Calculated properties

1. wurtzite ZnO, defect pair of a sulfur-for-oxygen substitution and a lithium-for-zinc substitution, charge 0, spin 1/2, about Cs symmetry, nucleus: S with 3 Zn at 2.28 to 2.30 Å and 1 Li at 2.43 Å, part of the defect and with the most spin: r²SCAN on HSE06 geometries (remark: this charge is never the stable one; the isotropic part lacks core polarization) ³³S Fermi contact hyperfine coupling 30.9 MHz, ³³S axial hyperfine coupling constant b (where A∥ = a + 2b) 37.7 MHz
2. monoclinic HfO2, defect pair of a sulfur-for-oxygen substitution and a magnesium-for-hafnium substitution, charge -1, spin 1/2, on the O site with 3 Hf at a mean 2.08 Å, about C1 symmetry, nucleus: S with 1 O at 2.31 Å, 1 Mg at 2.36 Å and 3 Hf at 2.47 to 2.88 Å, part of the defect and with the most spin: PBEsol on HSE06 geometries (remark: this charge is never the stable one; the isotropic part lacks core polarization) ³³S Fermi contact hyperfine coupling 59.4 MHz, ³³S axial hyperfine coupling constant b (where A∥ = a + 2b) 46.4 MHz
3. cubic diamond (C), defect pair of substitutional sulfur and substitutional oxygen, charge +1, spin 1/2, about Cs symmetry, nucleus: S with 3 C at 1.68 to 1.72 Å, part of the defect, 2.71 Å from the atom with the most spin: PBEsol on HSE06 geometries (remark: the isotropic part lacks core polarization) ³³S Fermi contact hyperfine coupling 32.8 MHz, ³³S axial hyperfine coupling constant b (where A∥ = a + 2b) 2.20 MHz
4. α-quartz SiO2 (space group P3221, no. 154), defect pair of a sulfur-for-oxygen substitution and a nitrogen-for-oxygen substitution, charge 0, spin 1/2, about C1 symmetry, nucleus: S with 2 Si at 2.09 Å, part of the defect, 2.78 Å from the atom with the most spin: HSE06 (remark: the isotropic part lacks core polarization) ³³S Fermi contact hyperfine coupling 31.1 MHz, ³³S axial hyperfine coupling constant b (where A∥ = a + 2b) 17.1 MHz
5. beta-Ga2O3 (space group C2/m, no. 12), defect pair of a sulfur-for-oxygen substitution and an iron-for-gallium substitution, charge +2, spin 5/2, on the O site with 3 Ga at a mean 1.91 Å and the Ga site with 6 O at a mean 2.00 Å, about C1 symmetry, nucleus: S with 1 O at 1.67 Å, 2 Ga at 2.25 to 2.37 Å and 1 Fe at 2.63 Å, part of the defect, 2.63 Å from the atom with the most spin: r²SCAN on HSE06 geometries (remark: the isotropic part lacks core polarization) ³³S Fermi contact hyperfine coupling 15.2 MHz, ³³S axial hyperfine coupling constant b (where A∥ = a + 2b) 1.77 MHz
6. 3C-GaP, defect pair of a missing gallium atom and a sulfur-for-phosphorus substitution, charge 0, spin 1, about C3v symmetry, nucleus: S with 3 Ga at 2.35 Å, part of the defect, 3.81 Å from the atom with the most spin: DD-PBE0 on HSE06 geometries (remark: the isotropic part lacks core polarization) ³³S Fermi contact hyperfine coupling -1.39 MHz, ³³S axial hyperfine coupling constant b (where A∥ = a + 2b) -0.07 MHz
7. diamond-cubic Ge (space group Fd-3m), Bi on Ge's site next to S on Ge's site, at the measured lattice, charge 0, spin 1/2, about Cs symmetry, nucleus: S with 3 Ge at 2.31 to 2.67 Å, part of the defect, 2.67 Å from the atom with the most spin: HSE06 (remark: this charge is never the stable one; sensitive to the k-mesh; the isotropic part lacks core polarization) ³³S Fermi contact hyperfine coupling 90.0 MHz, ³³S axial hyperfine coupling constant b (where A∥ = a + 2b) 9.86 MHz
8. diamond cubic Si, substitutional sulfur, charge +1, spin 1/2, about Td symmetry, nucleus: S with 4 Si at 2.44 Å, part of the defect, 2.44 Å from the atom with the most spin: HSE06 (remark: the isotropic part lacks core polarization) ³³S Fermi contact hyperfine coupling 328 MHz, ³³S axial hyperfine coupling constant b (where A∥ = a + 2b) 0.00 MHz